According to r2SCAN+SOC, a neutral Os-on-Y antisite in YOs3B2 (P6/mmm) (36-atom cell) has a near-Fermi-level density of states (DOS, window half-width ≈ 0.4 eV) of 0.522 states/eV per atom.

At the PBEsol level, a Zr-on-Nb substitution in NbSi₂ (#151) (1 in 9) shows a near-Fermi-level density of states (DOS, window half-width ≈ 0.4 eV) of 0.311 states/eV per atom.

At the OFR2 level, a Pd-on-Ni substitution (site 1 of 3) in TaNi₇ (#187) (1 in 21) shows a near-Fermi-level density of states (DOS, window half-width ≈ 0.4 eV) of 1.413 states/eV per atom.

According to OFR2, Y₄IrSe₃ (#65) has a near-Fermi-level density of states (DOS, window half-width ≈ 0.4 eV) of 0.615 states/eV per atom.

According to HISS, Cd substituting for Ti (next to 9 Pd and 5 Ti) in Ti3Pd5 (P4/mmm) (16.7% Cd) has a near-Fermi-level density of states (DOS, window half-width ≈ 0.4 eV) of 0.420 states/eV per atom.

At the r2SCAN+D3(BJ) level, P substituting for S (site 1 of 3) in TiPt4S3Se7 (P3m1) (1 in 9) shows a near-Fermi-level density of states (DOS, window half-width ≈ 0.4 eV) of 0.195 states/eV per atom.

At the r2SCAN+SOC level, Ca2TaPt3Ge4 (P-4m2) shows a near-Fermi-level density of states (DOS, window half-width ≈ 0.4 eV) of 0.383 states/eV per atom.

According to HSE06, Ge substituting for Ga in Ca3Cu7Ga2 (C2/m) (1 in 6) has a near-Fermi-level density of states (DOS, window half-width ≈ 0.4 eV) of 0.383 states/eV per atom.

At the r2SCAN level, P substituting for S (site 2 of 4) in a sheet of TaMo3S4Se4 (1 in 12) shows a near-Fermi-level density of states (DOS, window half-width ≈ 0.4 eV) of 0.350 states/eV per atom.

According to HSE06, a neutral Zr-on-Y antisite in Y2Zr2N3 (P-1) (35-atom cell) has a near-Fermi-level density of states (DOS, window half-width ≈ 0.4 eV) of 0.291 states/eV per atom.

According to r2SCAN+rVV10, a Zn-on-Fe substitution in L12 Ni₃Fe (1 in 8) has a near-Fermi-level density of states (DOS, window half-width ≈ 0.4 eV) of 0.558 states/eV per atom, a spin polarisation of the electronic states near the Fermi level of -51.88 %, a net spin magnetisation per cell of 38.12 μ_B and a largest single-site spin moment (m_max) of 3.192 μ_B.

At the LAK level, WTi₃O₈ (#10) shows a near-Fermi-level density of states (DOS, window half-width ≈ 0.4 eV) of 0.459 states/eV per atom.

At the v2-sregTM level, Ag₁₂AlSn₃ (#123) (remark: doubtful) shows a near-Fermi-level density of states (DOS, window half-width ≈ 0.4 eV) of 0.279 states/eV per atom.

At the vdW-DF2 level, a Na-on-Cd substitution in CsRbCd₂Sb₂ (#99) (1 in 8) shows a near-Fermi-level density of states (DOS, window half-width ≈ 0.4 eV) of 0.329 states/eV per atom.

At the HISS level, a Ge-on-Al substitution (site 4 of 4) in TiNb₂Al₉ (#69) (1 in 27) shows a near-Fermi-level density of states (DOS, window half-width ≈ 0.4 eV) of 0.195 states/eV per atom.

At the MS-B86bl level, a Hf-on-U substitution in UAgCu₄ (#216) (1 in 4) (remark: not the ground state) shows a near-Fermi-level density of states (DOS, window half-width ≈ 0.4 eV) of 1.012 states/eV per atom, a spin polarisation of the electronic states near the Fermi level of 61.93 %, a net spin magnetisation per cell of 4.759 μ_B and a largest single-site spin moment (m_max) of 1.671 μ_B.